DFT results

crystal; symmetry; theory; remark; ω_max(Γ) [cm-1]
orthorhombic CaO2; Cmcm; PET-OMat-S (machine-learned potential); without LO-TO splitting; 866